DFT results

- ethylenediamine adsorbed on bare Cu(111), molecularly adsorbed at 1.14 per nm²: rev-vdW-DF2 shortest bond from adsorbate N to surface Cu 2.14 angstrom
- pristine W(110), reaction [S]* + Ru(EtCp)2 → EtCp* + [S]Ru(EtCp)* (Ru(EtCp)2 = bis(ethylcyclopentadienyl)ruthenium) at a full inhibitor layer of butanethiol (bound by BuSH → C4H9* + S* + ½ H2; 2.7 per nm²), lateral cell area: 1.48 nm²: rev-vdW-DF2//r2SCAN+rVV10 (remark: not checked against measurements; an unconfirmed saddle) apparent barrier (transition state vs. separated reactants) 2.32 eV, E_a from the adsorbed state 3.14 eV
- F_i in a-In-Ga-Zn-O (In:Ga:Zn = 5:1:6), total charge -1, fluoride configuration, first shell of F: 3 Zn at 1.95, 2.05 and 2.12 Å: r2SCAN meta-GGA (remark: a learned potential made the glass) wavenumber of the highest harmonic normal mode of the defect in a frozen host 389 1/cm, Bader charge on that F atom -0.80 e
- the gas-phase reaction Ru(iPr-amd)2 + H2O → Ru(OH)(iPr-amd) + HiPr-amd, iPr-amd: N,N'-diisopropylacetamidinato: transition-state theory on r2SCAN-D4//PBE0-D3(BJ) (remark: not checked against measurements; the saddle lies below the separated products; the barrier from the reactants' complex may be much higher) log10(k_obs/s⁻¹) under pseudo-first-order conditions, 100 Pa co-reactant, 200 °C -0.2, log10(k_obs/s⁻¹) under pseudo-first-order conditions, 100 Pa co-reactant, 300 °C 1.6, log10(k_obs/s⁻¹) under pseudo-first-order conditions, 100 Pa co-reactant, 400 °C 2.8
- CFCOH_ads on ruthenium (0001): rev-vdW-DF2 shortest C–Ru bond length between adsorbate and surface 2.02 angstrom, intramolecular O–H bond length of the adsorbed species 0.98 angstrom, intramolecular O–C bond length of the adsorbed species 1.34 angstrom, intra-adsorbate C–C bond length 1.42 angstrom, intramolecular C–F bond length of the adsorbed species 1.37 angstrom
- solid Cu(C13H25N2)(C8H18Si2) (C13H25N2 has SMILES CC(=CC(C)=NCC(C)C)[N-]CC(C)C, C8H18Si2 has SMILES C[Si](C)(C)C#C[Si](C)(C)C), molecular solid, P-1, 2 f.u. per primitive cell: rev-vdW-DF2 mean r(Cu–C) 1.969 angstrom, mean r(Cu–N) 1.945 angstrom, minimum intermolecular C–H distance 2.70 angstrom, shortest nonbonded H...H distance between molecules 2.23 angstrom, minimum intermolecular N–H distance 2.80 angstrom, minimum intermolecular Cu–C distance 3.52 angstrom
- wurtzite AlN with B on 12.5% of the cation sites and Gd on 12.5% of the cation sites, stress-free, one quasi-random Al36B6Gd6N48 cell: r2SCAN+rVV10 mean net Bader charge of Al 2.49 e, mean net Bader charge of Gd 1.88 e, mean net Bader charge of B 2.24 e, mean net Bader charge of N -2.38 e
- amorphous In-Ga-Zn oxide (In:Ga:Zn = 1:4:1), Ga atom (bonded to 5 O; 3.29 Å from the defect) at interstitial H (charge -1; as a hydroxyl; nearest metals Ga at 2.4 Å, In at 2.4 Å, Ga at 2.6 Å, Ga at 2.7 Å and Ga at 3.3 Å): r2SCAN meta-GGA (remark: such values missed their lab check; a learned potential made the glass; metals trap two of the electrons, and in HSE06 such forms are almost never as stable as charge +1; includes a lasting rearrangement of the glass) C_Q(⁷¹Ga) -8.9 MHz, quadrupolar asymmetry parameter η_Q 0.82
- layer of adsorbed SiH on Si-terminated TiSi(210) (lattice parameters b < c < a), simulation cell of 0.97 nm² in the surface plane: r2SCAN+rVV10//rev-vdW-DF2 (remark: not checked against measurements; at best metastable in rev-vdW-DF2) mean reaction energy per adsorbate for forming the adlayer from SiH4(g) and H2(g), at 16.4 nm⁻² 0.03 eV
- Gd-doped polar orthorhombic ZrO2 (Pca2₁) with Gd on 6.25% of cation sites and charge-compensating vacancies on 1.56% of O sites, (001) film, in-plane biaxial strain +3%, a single quasi-random Zr30Gd2O63 configuration: DFT-LDA (remark: not checked against measurements) a 5.372 angstrom, lattice parameter b 5.194 angstrom, unit-cell edge c 4.973 angstrom
- amorphous In-Ga oxide (In:Ga = 2:1), In atom (bonded to 5 O; 2.97 Å from the defect) at an O vacancy holding one H (charge +1; as H on metal; the missing O was bonded to 1 In and 2 Ga; nearest metals Ga at 2.1 Å, Ga at 2.5 Å, In at 3.1 Å, Ga at 3.2 Å and Ga at 3.6 Å): r2SCAN meta-GGA (remark: such values missed their lab check, which had only other elements; a learned potential made the glass) ¹¹⁵In C_Q 264 MHz, quadrupolar asymmetry parameter η_Q 0.37
- β-Si3N4(0001) surface with 6.0 NH2 and 6.0 NH groups per nm², surface N atom (bonded to 2 H and Si, and to Al of the adsorbate; donating 2 H bonds to N; level with the adsorbate-free surface's top heavy atom) beside intact adsorbed AlMeCl2, adsorption density 0.67 nm⁻²: HSE06 ΔSCF on r2SCAN+rVV10 geometries (remark: its lab check passed, but had no case like this) N 1s core-level binding energy (CLBE, from the surface's pre-adsorption vacuum level, aligned to one measured peak) 402.97 eV, N 1s binding energy shift relative to the substrate peak 2.53 eV